Simulation summary

## a-HfO2 with an OH site density of 6.7 sites/nm², reaction Ru(EtCp)2 → Ru(EtCp)* + EtCp* (Ru(EtCp)2 = bis(ethylcyclopentadienyl)ruthenium), at a gas pressure of 10 Pa, in a 1.19 nm² simulation cell
transition-state theory on HSE06-D3(BJ)//r²SCAN+rVV10 results
remark: r2SCAN+rVV10 missed its lab check on sticking probabilities; crowded by its periodic images; one patch of a glass that a learned potential made; the saddle may be that of another motion; with estimated vibrations
log10 of the surface reaction rate constant relative to the adsorbed state, k in s⁻¹, T = 250 °C: -19.7

## NH2/NH-terminated amorphous Si3N4 (4.3 NH2/nm², 4.3 NH/nm²), reaction N-H* + B2H6 → N-B2H5* + H2, at a gas pressure of 10 Pa, in a 1.16 nm² simulation cell
transition-state theory on ωB97M-V//r²SCAN+rVV10 results
remark: r2SCAN+rVV10 missed its lab check on sticking probabilities; a higher saddle may lie on the way; its edge-sharing tetrahedra may be unusually reactive; one patch of a glass that a learned potential made; other bonds change too; the saddle may be that of another motion; the slab has a lower form; with estimated vibrations
log10 of the surface reaction rate constant relative to the adsorbed state, k in s⁻¹, T = 250 °C: -7.5